{"compound": "MgCdZn2O4", "space_group": "I-42m", "method": "GW (G0W0@HSE06)", "theoretical bandgap [eV]": 3.43}